First-principles data

A surface O atom (bonded to 2 Sn, and to Al of the adsorbate; 0.7 Å below the adsorbate-free surface's top heavy atom) beside the adsorbed product of the step O-H* + AlMe3 → O-AlMe2* + CH4 on hydroxylated rutile SnO$_2$(110) with 4.7 terminal and 4.7 bridging OH per nm² (adsorption density 0.78 nm⁻²) was studied in r²SCAN+rVV10 (remark: the product may have lower forms), where its O-Sn bond length (min) equals 2.06 angstrom, its largest bonded O–Sn distance equals 2.07 angstrom and its substrate–adsorbate bond distance d(O–Al) equals 1.84 angstrom.